BaCu₅As₃(113) (Cmcm, No. 63); r²SCAN; surface energy: 0.72 J/m^2
SnV₆O₁₂ (P-1, No. 2); r2SCAN+U; net magnetization: 0.42 μB/atom
Ca₄Al₆O₁₂S (I-43m, No. 217); diffusion Monte Carlo on cohesion (with LDA's fixed nodes); cohesive energy E_coh from diffusion quantum Monte Carlo: 6.10 eV/atom
Sr₈Cu₃In₄N₅ (Immm, No. 71); r²SCAN; ΔEf: -0.63 eV/atom